Q: What does PBEsol give for Pd5GaP in P4/mmm?
A: The mass per unit volume is 10.38 g cm⁻³, the energy relative to competing phases is -22 meV per atom and the Fermi-level density of states is 0.11 per eV per atom.

Task: estimate the r2SCAN+U result for CaMo2O4 in Fd-3m, cubic.
Answer: mass per unit volume 5.15 g cm⁻³ and energy relative to competing phases 34 meV per atom

Task: estimate the r2SCAN result for LaNi2Al3 in Cmcm, orthorhombic.
Answer: mass per unit volume 5.54 g cm⁻³, energy relative to competing phases -22 meV per atom, crystal binding energy relative to isolated atoms 4.66 eV per atom and Fermi-level density of states 0.42 per eV per atom

Task: estimate the r2SCAN result for Ba6ZrO8 in Fm-3m, cubic.
Answer: mass per unit volume 5.54 g cm⁻³, energy relative to competing phases 57 meV per atom and crystal binding energy relative to isolated atoms 5.70 eV per atom

Q: What does r2SCAN+rVV10 give for Al8SiO14 in Pmc21?
A: The mass per unit volume is 3.02 g cm⁻³, the energy relative to competing phases is 127 meV per atom and the crystal binding energy relative to isolated atoms is 6.45 eV per atom.

Q: What does r2SCAN give for Sc2CoSi2 in C2/m, monoclinic?
A: The mass per unit volume is 4.24 g cm⁻³, the energy relative to competing phases is 2 meV per atom, the crystal binding energy relative to isolated atoms is 5.24 eV per atom and the Fermi-level density of states is 0.45 per eV per atom.

Q: What does r2SCAN give for ZrMoMn in Cmcm, orthorhombic?
A: The mass per unit volume is 7.87 g cm⁻³, the energy relative to competing phases is 54 meV per atom, the crystal binding energy relative to isolated atoms is 4.95 eV per atom and the Fermi-level density of states is 0.76 per eV per atom.

Q: What does r2SCAN give for HfVF6 in Fm-3m, cubic?
A: The mass per unit volume is 4.25 g cm⁻³, the energy relative to competing phases is 0 meV per atom and the crystal binding energy relative to isolated atoms is 5.73 eV per atom.

Task: estimate the r2SCAN+U+rVV10 result for BaCoTeO6 in P312.
Answer: mass per unit volume 5.44 g cm⁻³ and energy relative to competing phases 5 meV per atom

Q: What does r2SCAN give for NiTaO4 in I41md, tetragonal?
A: The mass per unit volume is 7.91 g cm⁻³, the energy relative to competing phases is 54 meV per atom and the crystal binding energy relative to isolated atoms is 6.16 eV per atom.

Q: What does r2SCAN+rVV10 give for Mg2HgSeS2 in Cmc21, orthorhombic?
A: The mass per unit volume is 4.42 g cm⁻³, the energy relative to competing phases is 90 meV per atom and the crystal binding energy relative to isolated atoms is 3.33 eV per atom.

Q: What does r2SCAN give for Sc2Ni2Tl in Cmmm, orthorhombic?
A: The mass per unit volume is 7.79 g cm⁻³, the energy relative to competing phases is 2 meV per atom, the crystal binding energy relative to isolated atoms is 4.34 eV per atom and the Fermi-level density of states is 0.56 per eV per atom.